Simulation summary

Formula & Symmetry & Case & Theory & Remark & Total (electronic + ionic) dielectric constant \\
\hline
As4SiS8 & F-43m & at 2 GPa & r²SCAN+D4 & - & 24.8 \\
NaCa$_2$AsO & P4/mmm, No. 123 & - & PBEsol & doubtful & 25.1 \\
FrTl$_2$NbS$_4$ & I-42m, No. 121 & - & r2SCAN & - & 16.0 \\
NaRbBi2Se4 & C2 & on the lattice of NaRbBi2S4 & r2SCAN & doubtful & 20.7 \\
Ba$_2$AuAs & R3m, No. 160 & - & PBEsol & doubtful & 18.0 \\
Ba$_2$GaO$_3$Cl & P4/nmm, No. 129 & - & r2SCAN & - & 16.7 \\
Ba$_2$CdB$_2$O$_6$ & C2/m, No. 12 & ε_[010] = +3%, uniaxial & PBEsol & - & 14.0 \\
KVOBr$_3$Cl & P1, No. 1 & - & r2SCAN & doubtful & 7.1 \\
MgSiAsP & I2$_1$2$_1$2$_1$, No. 24 & - & r2SCAN & - & 10.5 \\
MgLi2TiSe4 & I-4 & - & r2SCAN & - & 8.3 \\
LaLuCu$_2$O$_2$Te$_2$ & P4mm, No. 99 & - & PBEsol & doubtful & 21.2 \\
MgZnSn2O6 & Imm2 & - & PBEsol & doubtful & 8.8 \\
KAsF$_6$ & R-3, No. 148 & ε_[0001] = -3%, uniaxial & PBEsol & - & 7.0 \\
LuYTl2Te3S & Pm & - & PBEsol & doubtful & 23.4 \\
Cs$_4$AuCuAs$_2$ & C2/m, No. 12 & at a pressure of 8 GPa & PBEsol & doubtful & 14.1 \\
AgGaBr$_2$I$_2$ & P1, No. 1 & - & r2SCAN & - & 5.5 \\
Sc$_2$Ga$_3$N$_5$ & Imm2, No. 44 & - & r2SCAN & - & 11.2 \\
SrInP & P3m1, No. 156 & - & PBEsol & doubtful & 17.5 \\
LiCa2AgBr6 & R3 & on the lattice of LiCa2AgCl6 & r²SCAN+D4 & - & 6.7 \\
SrBi$_2$O$_6$ & P-31m, No. 162 & at a pressure of 9 GPa & PBEsol & - & 11.8 \\
BaCaOTe & P6$_3$mc, No. 186 & - & r2SCAN & - & 11.5 \\
Na$_2$Al$_2$SeS$_3$ & P1, No. 1 & - & PBEsol & - & 8.9 \\
BaMgPF & P4/nmm & - & r2SCAN & - & 13.3 \\
Al$_5$P$_4$As & I-4, No. 82 & - & PBEsol & - & 10.7 \\